compound	case	theory	remark	result
gaseous Pt(OAc)2	name: bis(acetato)platinum	ωB97M-V//ωB97X-D3(BJ)	-	contribution of platinum 5d atomic orbitals to the molecular orbital that loses an electron on vertical ionization 78 %; contribution of oxygen 2p atomic orbitals to the molecular orbital that loses an electron on vertical ionization 21 %; hole-orbital RMS radius (vertical ionisation) 1.3 Å
gaseous Pt(CO)2	name: dicarbonylplatinum	ωB97M-V//ωB97X-D3(BJ)	-	contribution of platinum 5d atomic orbitals to the molecular orbital that loses an electron on vertical ionization 53 %; contribution of platinum 6s atomic orbitals to the molecular orbital that loses an electron on vertical ionization 40 %; contribution of carbon 2p atomic orbitals to the molecular orbital that loses an electron on vertical ionization 4 %; hole-orbital RMS radius (vertical ionisation) 1.4 Å
gaseous Pt(PF3)4	name: tetrakis(trifluorophosphine)platinum	ωB97M-V//ωB97X-D3(BJ)	-	contribution of platinum 5d atomic orbitals to the molecular orbital that loses an electron on vertical ionization 37 %; contribution of phosphorus 3p atomic orbitals to the molecular orbital that loses an electron on vertical ionization 24 %; contribution of phosphorus 3s atomic orbitals to the molecular orbital that loses an electron on vertical ionization 18 %; contribution of fluorine 2p atomic orbitals to the molecular orbital that loses an electron on vertical ionization 13 %; weight of the vertical-ionisation hole orbital outside the span of the occupied free-atom shells 7 %; hole-orbital RMS radius (vertical ionisation) 1.9 Å
gaseous PtBr(CO)2	name: bromodicarbonylplatinum	ωB97M-V//ωB97X-D3(BJ)	-	contribution of platinum 5d atomic orbitals to the molecular orbital that loses an electron on vertical ionization 39 %; contribution of bromine 4p atomic orbitals to the molecular orbital that loses an electron on vertical ionization 22 %; contribution of carbon 2s atomic orbitals to the molecular orbital that loses an electron on vertical ionization 17 %; contribution of carbon 2p atomic orbitals to the molecular orbital that loses an electron on vertical ionization 9 %; contribution of platinum 6s atomic orbitals to the molecular orbital that loses an electron on vertical ionization 4 %; weight of the vertical-ionisation hole orbital outside the span of the occupied free-atom shells 6 %
gaseous PtMe2	name: dimethylplatinum	ωB97M-V//ωB97X-D3(BJ)	-	contribution of platinum 5d atomic orbitals to the molecular orbital that loses an electron on vertical ionization 61 %; contribution of platinum 6s atomic orbitals to the molecular orbital that loses an electron on vertical ionization 25 %; contribution of carbon 2p atomic orbitals to the molecular orbital that loses an electron on vertical ionization 13 %; hole-orbital RMS radius (vertical ionisation) 1.4 Å
gaseous Pt(acac)2	name: bis(acetylacetonato)platinum	ωB97M-V//ωB97X-D3(BJ)	-	contribution of platinum 5d atomic orbitals to the molecular orbital that loses an electron on vertical ionization 47 %; contribution of oxygen 2p atomic orbitals to the molecular orbital that loses an electron on vertical ionization 31 %; contribution of carbon 2p atomic orbitals to the molecular orbital that loses an electron on vertical ionization 21 %; hole-orbital RMS radius (vertical ionisation) 2.1 Å
gaseous PtS	name: platinum monosulfide	ωB97M-V//ωB97X-D3(BJ)	-	contribution of platinum 5d atomic orbitals to the molecular orbital that loses an electron on vertical ionization 43 %; contribution of platinum 6s atomic orbitals to the molecular orbital that loses an electron on vertical ionization 38 %; contribution of sulfur 3p atomic orbitals to the molecular orbital that loses an electron on vertical ionization 18 %; hole-orbital RMS radius (vertical ionisation) 1.5 Å
gaseous Pt(OAc)	name: (acetato)platinum	ωB97M-V//ωB97X-D3(BJ)	spin-contaminated	contribution of platinum 5d atomic orbitals to the molecular orbital that loses an electron on vertical ionization 65 %; contribution of oxygen 2p atomic orbitals to the molecular orbital that loses an electron on vertical ionization 29 %; hole-orbital RMS radius (vertical ionisation) 1.5 Å
gaseous Pt(CO)3(PH3)	name: tricarbonyl(phosphine)platinum	ωB97M-V//ωB97X-D3(BJ)	-	contribution of platinum 5d atomic orbitals to the molecular orbital that loses an electron on vertical ionization 41 %; contribution of phosphorus 3p atomic orbitals to the molecular orbital that loses an electron on vertical ionization 22 %; contribution of carbon 2p atomic orbitals to the molecular orbital that loses an electron on vertical ionization 13 %; contribution of oxygen 2p atomic orbitals to the molecular orbital that loses an electron on vertical ionization 9 %; contribution of phosphorus 3s atomic orbitals to the molecular orbital that loses an electron on vertical ionization 6 %; hole-orbital RMS radius (vertical ionisation) 1.9 Å